First-principles data

WGeSi (P-62m, no. 189), on the lattice of RuGeSi | GGA-PBEsol (remark: doubtful) | DOS near EF (about ±0.2 eV): 0.530 states/eV per atom
Ca-Pd-Zn compound Ca2PdZn3 (R-3m, no. 166) | HSEsol+SOC | DOS near EF (about ±0.2 eV): 0.480 states/eV per atom
Ni-Cu compound NiCu (Amm2, no. 38) | GGA-PBEsol | DOS near EF (about ±0.2 eV): 1.215 states/eV per atom | spin polarization around the Fermi energy: -43.00 % | largest atomic spin magnetic moment: 0.251 Bohr magnetons | Drude plasma energy ħω_p averaged over directions: 3.980 eV | direction-averaged ρλ: 10.25 10⁻¹⁶ Ω m²
Al5Sn (Cmmm), on the lattice of Al5Ge | AM05 | DOS near EF (about ±0.2 eV): 0.399 states/eV per atom
Ti-Cu compound TiCu3 (I4/mmm, no. 139), on the lattice of TiAl3 | HSE | DOS near EF (about ±0.2 eV): 0.359 states/eV per atom | spin polarization around the Fermi energy: 21.94 % | largest atomic spin magnetic moment: 0.881 Bohr magnetons
Ti4GaGe (P4/mmm), on the lattice of V4GaGe | GGA-PBEsol | DOS near EF (about ±0.2 eV): 0.745 states/eV per atom | Drude plasma energy ħω_p averaged over directions: 3.232 eV | Drude ħω_p (ab-plane component): 3.087 eV | c-axis Drude plasma frequency: 3.503 eV | direction-averaged ρλ: 14.51 10⁻¹⁶ Ω m² | (ρλ)_ab: 15.93 10⁻¹⁶ Ω m²
strontium silver silicide SrAgSi (I-4m2, no. 119) | TM | DOS near EF (about ±0.2 eV): 0.612 states/eV per atom
InScSb2Te6 (R3m, no. 160), on the lattice of ScBiSb2Te6 | rSCAN | DOS near EF (about ±0.2 eV): 0.139 states/eV per atom
Cr-Rh compound CrRh (P4/mmm, no. 123) | r2SCAN+rVV10 | DOS near EF (about ±0.2 eV): 0.772 states/eV per atom | avg. Fermi velocity vF: 4.680 10⁵ m/s
HfAu2 (I4/mmm), on the lattice of TiAu2 | r²SCAN | DOS near EF (about ±0.2 eV): 0.420 states/eV per atom | avg. Fermi velocity vF: 3.161 10⁵ m/s
Ta-Rh compound TaRh5 (P-62m, no. 189) | HSE | DOS near EF (about ±0.2 eV): 0.800 states/eV per atom
Ti-Cu-Ag compound TiCuAg (I4mm, no. 107) | HSE12s | DOS near EF (about ±0.2 eV): 0.312 states/eV per atom | spin polarization around the Fermi energy: 8.18 % | Hill shear modulus: 38.78 GPa | Young's modulus E in the Hill approximation: 103.8 GPa | single-crystal elastic constant C11: 125.1 GPa | single-crystal elastic constant C12: 110.5 GPa
Zn-Ga-Al compound Zn2GaAl2 (P2/m, no. 10) | HSE | DOS near EF (about ±0.2 eV): 0.305 states/eV per atom
Rh-Cu-Al compound RhCuAl3 (I4mm, no. 107) | GGA-PBEsol | DOS near EF (about ±0.2 eV): 0.334 states/eV per atom | Hill shear modulus: 43.12 GPa | Young's modulus E in the Hill approximation: 116.8 GPa | single-crystal elastic constant C11: 214.0 GPa | single-crystal elastic constant C12: 88.52 GPa | single-crystal elastic constant C13: 120.5 GPa
In-Pd-Zn compound In2Pd3Zn (P4/mmm, no. 123) | HSE | DOS near EF (about ±0.2 eV): 0.289 states/eV per atom
francium silver fluoride FrAgF5 (C2/m, no. 12), +2% biaxial strain in the (010) plane, other dimensions held | MGGAC | DOS near EF (about ±0.2 eV): 0.078 states/eV per atom
magnesium cobalt boride MgCo2B2 (I4/mmm, no. 139) | r2SCAN+rVV10 | DOS near EF (about ±0.2 eV): 0.235 states/eV per atom
strontium zinc magnesium silicide Sr3ZnMg3Si2 (P-62m, no. 189), on the lattice of Sr3ZnAl3Si2 | HSE | DOS near EF (about ±0.2 eV): 0.526 states/eV per atom
calcium copper oxide Ca2CuO3 (Immm, no. 71), on the lattice of Sr2CuO3 | r²SCAN | DOS near EF (about ±0.2 eV): 0.127 states/eV per atom
Bi2ZnCuY2O2 (P-4m2, no. 115) | GGA-PBEsol | DOS near EF (about ±0.2 eV): 0.143 states/eV per atom
Hf-Pd-Ag compound HfPd2Ag (I4/mmm, no. 139), on the lattice of HfPd2Cu | HISS | DOS near EF (about ±0.2 eV): 0.270 states/eV per atom | avg. Fermi velocity vF: 7.298 10⁵ m/s
WRu3 (P63/mmc) | GGA-PBEsol | DOS near EF (about ±0.2 eV): 0.981 states/eV per atom
HfMnAu4 (P4/mmm), at 4 GPa | vdW-DF | DOS near EF (about ±0.2 eV): 0.426 states/eV per atom | spin polarization around the Fermi energy: 10.85 % | largest atomic spin magnetic moment: 4.071 Bohr magnetons
scandium palladium zinc silicide Sc3Pd2Zn3Si (P-62m, no. 189) | DFT-LDA (remark: doubtful) | DOS near EF (about ±0.2 eV): 0.504 states/eV per atom
NbAlN2 (P3m1) | DFT-LDA | DOS near EF (about ±0.2 eV): 0.441 states/eV per atom | avg. Fermi velocity vF: 3.093 10⁵ m/s
Rh-Cu compound RhCu3 (P-6m2, no. 187) | r2SCAN+SOC | DOS near EF (about ±0.2 eV): 0.673 states/eV per atom | avg. Fermi velocity vF: 4.520 10⁵ m/s
tin lead silicide Sn2PbSi (P-6m2, no. 187) | TM (remark: doubtful: the cell isn't fully relaxed) | DOS near EF (about ±0.2 eV): 0.231 states/eV per atom
hafnium telluride HfTe (Pnma, no. 62) | SCAN+rVV10 | DOS near EF (about ±0.2 eV): 0.323 states/eV per atom
hafnium tantalum aluminum carbide HfTa2AlC4 (Pmmm, no. 47) | r²SCAN | DOS near EF (about ±0.2 eV): 0.188 states/eV per atom
titanium tin tantalum sulfide TiSnTaS6 (P3m1, no. 156) | rVV10+SOC | DOS near EF (about ±0.2 eV): 0.347 states/eV per atom
zirconium tantalum vanadium germanide ZrTaV2Ge2 (P4mm, no. 99) | r²SCAN | DOS near EF (about ±0.2 eV): 0.379 states/eV per atom | Drude plasma energy ħω_p averaged over directions: 3.427 eV | Drude ħω_p (ab-plane component): 3.853 eV | c-axis Drude plasma frequency: 2.353 eV | direction-averaged ρλ: 19.07 10⁻¹⁶ Ω m² | (ρλ)_ab: 15.35 10⁻¹⁶ Ω m²
Si7C (Pm) | DFT-LDA | DOS near EF (about ±0.2 eV): 0.082 states/eV per atom